Simulation summary

compound & space group & case & method & shortest Br-N interatomic distance [Å] & shortest Br-Ta interatomic distance [Å] & distance from Br to the nearest ideal Ta lattice site (vacant) [Å] \\
\hline
tantalum nitride (TaN) & P-6m2 & Br at a vacancy trap on the Ta sublattice, Br coordination: 6 N + 7 Ta & DFT (r2SCAN) & 2.37 & 2.59 & 0.23 \\